Simulation summary

## GdTa3O9 (P21/m)
hybrid DFT (HSE06) results
ε∞: 4.55
real part of the refractive index: 2.13
birefringence: 0.102
normal-incidence reflectance below the band gap: 0.131
electronic polarisability: 21.1 Å³ per formula unit

## PdCuRbF₅ (Pnma)
hybrid DFT (HSE06) results
ε∞: 2.51
real part of the refractive index: 1.59
birefringence: 0.084
normal-incidence reflectance below the band gap: 0.051
electronic polarisability: 9.67 Å³ per formula unit

## Ni₂TiMgSb₂ (I4̄2d)
DFT (r2SCAN) results
ε∞: 20.2
ε0 − ε∞: 5.67
real part of the refractive index: 4.49
birefringence: 0.026
normal-incidence reflectance below the band gap: 0.404
electronic polarisability: 21.8 Å³ per formula unit

## Cu₂PrBa₂TlO₇ (P4/mmm)
r2SCAN and HSE06 results
remark: has imaginary modes
ε∞: 5.03
real part of the refractive index: 2.24
birefringence: 0.079
normal-incidence reflectance below the band gap: 0.147
electronic polarisability: 26.3 Å³ per formula unit
max. polar LO freq.: 606 cm-1

## MnMg₂Se₃ (Imm2)
hybrid DFT (HSE06) results
ε∞: 4.58
real part of the refractive index: 2.14
birefringence: 0.012
normal-incidence reflectance below the band gap: 0.132
electronic polarisability: 20.0 Å³ per formula unit

## calcium ferrite-type Al₂CaO₄
DFT (r2SCAN) results
ε∞: 3.34
ε0 − ε∞: 7.86
real part of the refractive index: 1.83
birefringence: 0.013
normal-incidence reflectance below the band gap: 0.086
electronic polarisability: 6.88 Å³ per formula unit
observed: Al2CaO4 (P21/c): refractive index 1.643 (at 589 nm, single value), size of the birefringence 0.02 (single crystal, at 589 nm)

## BeZnGe₂N₄ (I4̄)
DFT (r2SCAN) results
ε∞: 5.29
ε0 − ε∞: 4.41
real part of the refractive index: 2.30
birefringence: 0.030
normal-incidence reflectance below the band gap: 0.155
electronic polarisability: 11.5 Å³ per formula unit

## Na2MoO4 (Fd-3m)
hybrid DFT (HSE06) results
ε∞: 2.75
real part of the refractive index: 1.66
birefringence: 0.000
normal-incidence reflectance below the band gap: 0.061
electronic polarisability: 8.19 Å³ per formula unit
observed: refractive index 1.714

## Ti2GeO6 (Ibam)
hybrid DFT (HSE06) results
ε∞: 2.96
real part of the refractive index: 1.72
birefringence: 0.028
normal-incidence reflectance below the band gap: 0.070
electronic polarisability: 14.6 Å³ per formula unit

## Ta₃Bi₇O₁₈ (C2/m)
DFT (r2SCAN) results
remark: has imaginary modes
ε∞: 5.73
real part of the refractive index: 2.39
birefringence: 0.108
normal-incidence reflectance below the band gap: 0.169
electronic polarisability: 59.7 Å³ per formula unit
max. polar LO freq.: 877 cm-1

## Na₃GdC₃O₉ (Ama2)
hybrid DFT (HSE06) results
ε∞: 2.46
real part of the refractive index: 1.57
birefringence: 0.045
normal-incidence reflectance below the band gap: 0.049
electronic polarisability: 15.0 Å³ per formula unit

## Ca₂SrBaS₄ (Imma)
r2SCAN and r2SCAN+rVV10 results
ε∞: 4.53
ε0 − ε∞: 6.83
real part of the refractive index: 2.13
birefringence: 0.006
normal-incidence reflectance below the band gap: 0.130
electronic polarisability: 27.1 Å³ per formula unit